Fr₂SiCl₆ (space group #225), neutral Cl vacancy defect, 36-atom cell by GGA-PBEsol → total spin magnetic moment of the cell 1 μ_B, maximum spin magnetic moment on a single atom 0.275 μ_B
SrHOI (space group P63mc), S substituting for I, 1 in 8 by LDA (remark: doubtful: the moment doesn't fit the electron count, so bands are partly filled on this k-mesh) → total spin magnetic moment of the cell 0.899 μ_B, maximum spin magnetic moment on a single atom 0.635 μ_B
NbCl₃I (space group #12), Te substitutional on Cl (2-fold site), 1 in 18 by rVV10 → total spin magnetic moment of the cell 1 μ_B, maximum spin magnetic moment on a single atom 0.355 μ_B
Sb4Te3 (space group R-3m), Cr substituting for Sb (3-fold site), 1 in 16 by r²SCAN → total spin magnetic moment of the cell 3 μ_B, maximum spin magnetic moment on a single atom 3.701 μ_B
K₂NaBP₂ (space group #12), neutral Na vacancy defect, 36-atom cell by r²SCAN+rVV10 (remark: doubtful) → total spin magnetic moment of the cell 0.471 μ_B, maximum spin magnetic moment on a single atom 0.043 μ_B
MgBi₂O₆ (space group #136), Re substitutional on Bi, 1 in 8 by GGA-PBEsol (remark: doubtful) → total spin magnetic moment of the cell 0.222 μ_B, maximum spin magnetic moment on a single atom 0.063 μ_B
K₂ThSnSe₄ (space group #10), neutral interstitial H, 32-atom cell by r²SCAN+rVV10 (remark: doubtful) → total spin magnetic moment of the cell 0.489 μ_B, maximum spin magnetic moment on a single atom 0.053 μ_B
Fe₂ZrO₅ (space group #63), neutral O vacancy defect (next to 3 Fe and 1 Zr), 48-atom cell by GGA-PBEsol (remark: doubtful: the moment doesn't fit the electron count, so bands are partly filled on this k-mesh) → total spin magnetic moment of the cell 0.767 μ_B, maximum spin magnetic moment on a single atom 3.700 μ_B